Calculated properties

diarsenic pentoxide [P2₁2₁2₁] was studied in r2SCAN, where its second-order elastic constant C44 equals 74.6 GPa, its second-order elastic constant C55 equals 71.0 GPa and its second-order elastic constant C66 equals 73.6 GPa.